Relaxed structures from a DFT study of the reaction H2O → OH* + H* (dissociative adsorption) on bare Pt(111)

They can include metastable forms and reference structures, such as a clean host or a free molecule. Learned potentials proposed many of the starting structures, and made any amorphous part.

A slab (H2OPt64), relaxed in r2SCAN+rVV10 with the first 32 atoms held:
67
Lattice="11.1024 0 0 -5.5512 9.615 0 0 0 22.5" pbc="T T F"
Pt 0 1.603 6
Pt 2.776 1.603 6
Pt 5.551 1.603 6
Pt 8.327 1.603 6
Pt -1.388 4.006 6
Pt 1.388 4.006 6
Pt 4.163 4.006 6
Pt 6.939 4.006 6
Pt -2.776 6.41 6
Pt 0 6.41 6
Pt 2.776 6.41 6
Pt 5.551 6.41 6
Pt -4.163 8.814 6
Pt -1.388 8.814 6
Pt 1.388 8.814 6
Pt 4.163 8.814 6
Pt 1.388 0.801 8.266
Pt 4.163 0.801 8.266
Pt 6.939 0.801 8.266
Pt 9.715 0.801 8.266
Pt 0 3.205 8.266
Pt 2.776 3.205 8.266
Pt 5.551 3.205 8.266
Pt 8.327 3.205 8.266
Pt -1.388 5.609 8.266
Pt 1.388 5.609 8.266
Pt 4.163 5.609 8.266
Pt 6.939 5.609 8.266
Pt -2.776 8.012 8.266
Pt 0 8.012 8.266
Pt 2.776 8.012 8.266
Pt 5.551 8.012 8.266
Pt 2.774 0.002 10.505
Pt 5.547 0.003 10.511
Pt 8.321 0.001 10.505
Pt 11.098 0.004 10.51
Pt 1.385 2.405 10.509
Pt 4.161 2.404 10.505
Pt 6.932 2.404 10.504
Pt 9.709 2.406 10.509
Pt -0.005 4.811 10.509
Pt 2.77 4.808 10.51
Pt 5.547 4.815 10.522
Pt 8.323 4.809 10.511
Pt -1.392 7.217 10.504
Pt 1.384 7.216 10.505
Pt 4.169 7.208 10.528
Pt 6.93 7.211 10.522
Pt -0.009 1.612 12.793
Pt 2.767 1.606 12.791
Pt 5.542 1.607 12.792
Pt 8.316 1.61 12.791
Pt -1.395 4.01 12.793
Pt 1.374 4.008 12.793
Pt 4.142 3.996 12.786
Pt 6.94 3.997 12.787
Pt -2.768 6.413 12.786
Pt -0.012 6.416 12.791
Pt 2.741 6.413 12.786
Pt 5.528 6.422 12.824
Pt -4.166 8.836 12.786
Pt -1.396 8.819 12.792
Pt 1.375 8.821 12.792
Pt 4.142 8.84 12.786
O 5.646 6.358 15.141
H 5.782 5.41 15.289
H 6.513 6.764 15.29

A slab (H2OPt64), relaxed in r2SCAN+rVV10 with the first 32 atoms held:
67
Lattice="11.1024 0 0 -5.5512 9.615 0 0 0 22.5" pbc="T T F"
Pt 0 1.602 6
Pt 2.776 1.602 6
Pt 5.551 1.602 6
Pt 8.327 1.602 6
Pt -1.388 4.006 6
Pt 1.388 4.006 6
Pt 4.163 4.006 6
Pt 6.939 4.006 6
Pt -2.776 6.41 6
Pt 0 6.41 6
Pt 2.776 6.41 6
Pt 5.551 6.41 6
Pt -4.163 8.814 6
Pt -1.388 8.814 6
Pt 1.388 8.814 6
Pt 4.163 8.814 6
Pt 1.388 0.801 8.266
Pt 4.163 0.801 8.266
Pt 6.939 0.801 8.266
Pt 9.715 0.801 8.266
Pt 0 3.205 8.266
Pt 2.776 3.205 8.266
Pt 5.551 3.205 8.266
Pt 8.327 3.205 8.266
Pt -1.388 5.609 8.266
Pt 1.388 5.609 8.266
Pt 4.163 5.609 8.266
Pt 6.939 5.609 8.266
Pt -2.776 8.012 8.266
Pt 0 8.012 8.266
Pt 2.776 8.012 8.266
Pt 5.551 8.012 8.266
Pt -0.004 0.005 10.51
Pt 2.774 0.003 10.504
Pt 5.547 0.004 10.51
Pt 8.321 0.002 10.504
Pt 1.385 2.406 10.508
Pt 4.161 2.405 10.504
Pt 6.933 2.405 10.503
Pt 9.71 2.407 10.509
Pt -0.004 4.812 10.509
Pt 2.77 4.81 10.51
Pt 5.547 4.815 10.521
Pt 8.324 4.81 10.51
Pt -1.391 7.217 10.503
Pt 1.384 7.217 10.504
Pt 4.169 7.209 10.527
Pt 6.93 7.211 10.523
Pt -0.008 1.615 12.792
Pt 2.768 1.61 12.79
Pt 5.542 1.609 12.791
Pt 8.316 1.611 12.79
Pt -1.394 4.012 12.793
Pt 1.375 4.011 12.792
Pt 4.143 3.999 12.787
Pt 6.941 3.999 12.784
Pt -2.766 6.415 12.787
Pt -0.011 6.418 12.791
Pt 2.743 6.416 12.786
Pt 5.532 6.426 12.822
Pt -4.164 8.839 12.784
Pt -1.396 8.821 12.791
Pt 1.376 8.822 12.791
Pt 4.143 8.843 12.784
O 5.621 6.336 15.138
H 5.439 5.397 15.29
H 6.573 6.437 15.285

A slab (H2OPt64), relaxed in r2SCAN+rVV10 with the first 32 atoms held:
67
Lattice="11.1024 0 0 -5.5512 9.615 0 0 0 22.5" pbc="T T F"
Pt 0 1.603 6
Pt 2.776 1.603 6
Pt 5.551 1.603 6
Pt 8.327 1.603 6
Pt -1.388 4.006 6
Pt 1.388 4.006 6
Pt 4.163 4.006 6
Pt 6.939 4.006 6
Pt -2.776 6.41 6
Pt 0 6.41 6
Pt 2.776 6.41 6
Pt 5.551 6.41 6
Pt -4.163 8.814 6
Pt -1.388 8.814 6
Pt 1.388 8.814 6
Pt 4.163 8.814 6
Pt 1.388 0.801 8.266
Pt 4.163 0.801 8.266
Pt 6.939 0.801 8.266
Pt 9.715 0.801 8.266
Pt 0 3.205 8.266
Pt 2.776 3.205 8.266
Pt 5.551 3.205 8.266
Pt 8.327 3.205 8.266
Pt -1.388 5.609 8.266
Pt 1.388 5.609 8.266
Pt 4.163 5.609 8.266
Pt 6.939 5.609 8.266
Pt -2.776 8.012 8.266
Pt 0 8.012 8.266
Pt 2.776 8.012 8.266
Pt 5.551 8.012 8.266
Pt 0.001 0.029 10.505
Pt 2.781 0.021 10.505
Pt 5.553 0.001 10.476
Pt 8.325 0.042 10.52
Pt -1.39 2.437 10.532
Pt 1.388 2.432 10.507
Pt 4.166 2.426 10.511
Pt 6.944 2.423 10.524
Pt -0.018 4.817 10.52
Pt 5.552 4.831 10.502
Pt -4.153 7.241 10.497
Pt -1.386 7.215 10.499
Pt 1.385 7.215 10.498
Pt 4.15 7.248 10.494
Pt 2.813 4.81 10.575
Pt 8.288 4.806 10.598
Pt 5.545 1.564 12.718
Pt 5.551 6.556 12.742
Pt 0.036 1.649 12.794
Pt 2.779 1.659 12.785
Pt 1.374 4.073 12.804
Pt 4.115 4.134 12.843
Pt 6.939 4.165 12.841
Pt -2.748 6.532 12.805
Pt -0.001 6.465 12.802
Pt 2.749 6.519 12.802
Pt -4.155 8.896 12.799
Pt -1.382 8.859 12.792
Pt 1.394 8.862 12.788
Pt 4.168 8.886 12.796
Pt 8.335 1.636 12.853
Pt -1.343 4.083 12.885
H 8.838 2.95 13.868
O 5.518 4.025 14.427
H 5.532 3.121 14.78

A slab (H2OPt64), relaxed in r2SCAN+rVV10 with the first 32 atoms held:
67
Lattice="11.1024 0 0 -5.5512 9.615 0 0 0 22.5" pbc="T T F"
Pt 0 1.603 6
Pt 2.776 1.603 6
Pt 5.551 1.603 6
Pt 8.327 1.603 6
Pt -1.388 4.006 6
Pt 1.388 4.006 6
Pt 4.163 4.006 6
Pt 6.939 4.006 6
Pt -2.776 6.41 6
Pt 0 6.41 6
Pt 2.776 6.41 6
Pt 5.551 6.41 6
Pt -4.163 8.814 6
Pt -1.388 8.814 6
Pt 1.388 8.814 6
Pt 4.163 8.814 6
Pt 1.388 0.801 8.266
Pt 4.163 0.801 8.266
Pt 6.939 0.801 8.266
Pt 9.715 0.801 8.266
Pt 0 3.205 8.266
Pt 2.776 3.205 8.266
Pt 5.551 3.205 8.266
Pt 8.327 3.205 8.266
Pt -1.388 5.609 8.266
Pt 1.388 5.609 8.266
Pt 4.163 5.609 8.266
Pt 6.939 5.609 8.266
Pt -2.776 8.012 8.266
Pt 0 8.012 8.266
Pt 2.776 8.012 8.266
Pt 5.551 8.012 8.266
Pt -0.006 0.016 10.505
Pt 2.775 0.027 10.505
Pt 5.552 0.038 10.521
Pt 8.325 0.001 10.481
Pt -1.392 2.424 10.508
Pt 1.389 2.43 10.506
Pt 4.166 2.435 10.531
Pt 6.935 2.422 10.522
Pt -2.776 4.831 10.501
Pt 2.795 4.815 10.523
Pt -4.173 7.237 10.497
Pt -1.373 7.245 10.495
Pt 1.391 7.212 10.5
Pt 4.163 7.212 10.5
Pt -0.035 4.807 10.576
Pt 5.589 4.804 10.598
Pt 8.331 1.555 12.72
Pt -2.775 6.55 12.748
Pt 2.738 1.641 12.794
Pt 5.539 1.629 12.847
Pt -0.004 1.65 12.778
Pt -1.338 4.126 12.837
Pt 1.402 4.067 12.804
Pt 6.94 4.158 12.83
Pt 0.027 6.512 12.806
Pt 2.778 6.459 12.804
Pt 5.526 6.527 12.81
Pt -4.171 8.887 12.801
Pt -1.394 8.876 12.797
Pt 1.378 8.854 12.791
Pt 4.159 8.851 12.794
Pt 4.123 4.076 12.889
H 4.99 2.911 13.879
O 8.355 3.881 14.409
H 8.372 4.711 14.909

A slab (H2OPt64), relaxed in r2SCAN+rVV10 with the first 32 atoms held:
67
Lattice="11.1024 0 0 -5.5512 9.615 0 0 0 22.5" pbc="T T F"
Pt 0 1.603 6
Pt 2.776 1.603 6
Pt 5.551 1.603 6
Pt 8.327 1.603 6
Pt -1.388 4.006 6
Pt 1.388 4.006 6
Pt 4.163 4.006 6
Pt 6.939 4.006 6
Pt -2.776 6.41 6
Pt 0 6.41 6
Pt 2.776 6.41 6
Pt 5.551 6.41 6
Pt -4.163 8.814 6
Pt -1.388 8.814 6
Pt 1.388 8.814 6
Pt 4.163 8.814 6
Pt 1.388 0.801 8.266
Pt 4.163 0.801 8.266
Pt 6.939 0.801 8.266
Pt 9.715 0.801 8.266
Pt 0 3.205 8.266
Pt 2.776 3.205 8.266
Pt 5.551 3.205 8.266
Pt 8.327 3.205 8.266
Pt -1.388 5.609 8.266
Pt 1.388 5.609 8.266
Pt 4.163 5.609 8.266
Pt 6.939 5.609 8.266
Pt -2.776 8.012 8.266
Pt 0 8.012 8.266
Pt 2.776 8.012 8.266
Pt 5.551 8.012 8.266
Pt 1.367 2.398 10.505
Pt 4.131 2.399 10.497
Pt 6.915 2.401 10.512
Pt 9.694 2.394 10.508
Pt -0.005 4.808 10.48
Pt 2.77 4.809 10.501
Pt 8.304 4.799 10.523
Pt -1.416 7.193 10.511
Pt 1.384 7.211 10.5
Pt 4.153 7.196 10.512
Pt 6.911 7.194 10.524
Pt -2.801 9.602 10.504
Pt -0.024 9.591 10.496
Pt 5.525 9.6 10.506
Pt 8.303 0.036 10.576
Pt 5.568 4.774 10.6
Pt 5.423 1.533 12.747
Pt -1.348 4.017 12.717
Pt 8.24 1.494 12.836
Pt -0.049 1.575 12.78
Pt 2.7 1.565 12.802
Pt 1.344 3.984 12.795
Pt 4.031 3.965 12.807
Pt -2.796 6.409 12.82
Pt -0.041 6.394 12.791
Pt 2.717 6.383 12.806
Pt 1.301 8.741 12.808
Pt -4.222 8.811 12.795
Pt -1.457 8.782 12.797
Pt 4.111 8.77 12.805
Pt 6.798 3.928 12.875
Pt 5.445 6.426 12.855
H 6.902 5.651 13.678
O 7.767 2.793 14.434
H 7.059 2.356 14.93

A slab (H2OPt64), relaxed in r2SCAN+rVV10 with the first 32 atoms held:
67
Lattice="11.1024 0 0 -5.5512 9.615 0 0 0 22.5" pbc="T T F"
Pt 0 1.602 6
Pt 2.776 1.602 6
Pt 5.551 1.602 6
Pt 8.327 1.602 6
Pt -1.388 4.006 6
Pt 1.388 4.006 6
Pt 4.163 4.006 6
Pt 6.939 4.006 6
Pt -2.776 6.41 6
Pt 0 6.41 6
Pt 2.776 6.41 6
Pt 5.551 6.41 6
Pt -4.163 8.814 6
Pt -1.388 8.814 6
Pt 1.388 8.814 6
Pt 4.163 8.814 6
Pt 1.388 0.801 8.266
Pt 4.163 0.801 8.266
Pt 6.939 0.801 8.266
Pt 9.715 0.801 8.266
Pt 0 3.205 8.266
Pt 2.776 3.205 8.266
Pt 5.551 3.205 8.266
Pt 8.327 3.205 8.266
Pt -1.388 5.609 8.266
Pt 1.388 5.609 8.266
Pt 4.163 5.609 8.266
Pt 6.939 5.609 8.266
Pt -2.776 8.012 8.266
Pt 0 8.012 8.266
Pt 2.776 8.012 8.266
Pt 5.551 8.012 8.266
Pt -0.002 0.021 10.504
Pt 2.777 0.013 10.501
Pt 8.322 0.012 10.501
Pt -1.385 2.437 10.513
Pt 1.384 2.426 10.504
Pt 4.163 2.422 10.51
Pt 6.942 2.42 10.505
Pt -0.006 4.825 10.522
Pt 5.551 4.83 10.505
Pt -4.144 7.23 10.506
Pt -1.39 7.203 10.521
Pt 1.373 7.201 10.51
Pt 4.151 7.236 10.496
Pt -0.001 9.611 10.48
Pt 2.815 4.805 10.578
Pt 8.288 4.804 10.597
Pt 5.557 1.558 12.714
Pt 5.542 6.544 12.747
Pt 0 1.646 12.798
Pt 2.768 1.648 12.776
Pt 8.333 1.637 12.775
Pt -1.367 4.01 12.85
Pt 1.38 4.043 12.8
Pt 4.117 4.126 12.842
Pt 6.951 4.104 12.832
Pt 2.754 6.509 12.808
Pt 1.393 8.849 12.791
Pt -4.17 8.888 12.798
Pt -1.398 8.872 12.788
Pt 4.161 8.884 12.8
Pt -2.797 6.527 12.858
Pt 0.03 6.478 12.854
H -1.385 5.662 13.7
O 5.536 3.861 14.408
H 5.545 4.693 14.906
